hydroxylated monoclinic HfO2(001), with 7.6 bridging OH per nm², surface Hf atom (bonded to 6 O, and to O of the adsorbate; 1.1 Å below the adsorbate-free surface's top heavy atom) beside intact adsorbed acetylacetone (enol), coverage 0.95 per nm² by HSE06 ΔSCF on r2SCAN+rVV10 geometries (remark: its lab check passed, but had no case like this; its calibration, in a metal, may not carry over; at best metastable, as a reacted form is lower; less sure for a transition metal in a compound) -> EB(Hf 4f7/2) (adsorbate-free surface E_vac = 0, calibrated to one experimental line) 21.42 eV